At the r2SCAN level, a (100)-oriented surface of tetragonal Cr3 Mo4 in I4/mmm, #139 (7.5 Å film) shows a density of electronic states g(E) within roughly 0.2 eV on either side of the Fermi level of 0.950 states/eV per atom.
According to HSE06, a neutral As vacancy (site 1 of 2) in B4PAs2Sb in Pmm2 (32-atom cell, from the pure elements) (remark: doubtful: it includes the strain energy of another functional's geometry) has a defect formation enthalpy ΔH_f of 6.3 eV.
According to r2SCAN, Rh replacing Ge in chalcopyrite-type zinc germanium phosphide (1 in 10) has a computed widest gap in the density of states around E_F of 0.531 eV and a computed E_gap (HOMO-LUMO) of 0.000 eV. As measured, undoped ZnGeP2 (chalcopyrite, I-42d) has a band gap of 2.2 eV (0 K, direct).
At the PBEsol+DMFT level, Co2NiGa in P4/mmm shows a highest long-lived on-site d-electron moment in the paramagnetic (PM) phase of 0.862 μ_B, a max. instantaneous d moment of 1.590 μ_B and a quasi-particle mass in units of the bare band mass of 2.372.
At the PET-OMat-S (machine-learned potential) level, rhombohedral Co4 Ga3 Mg1 in R-3m, #166 shows a formation energy from the elements of -0.2 eV atom⁻¹.
At the HSE06 level, triclinic Hg4 Mg2 S2 Se3 Te1 in P1, #1 shows a computed energy band gap of 1.0 eV.
At the PBEsol level, tetragonal Cu1 Ru4 Zr5 in P4/mmm, #123 shows a formation energy from the elements of -0.5 eV atom⁻¹.
According to MEAM (force field), tetragonal Co5 Mn3 Ni2 in P4/mmm, #123 (remark: not the ground state) has a cell volume per atom of 11 Å3/atom.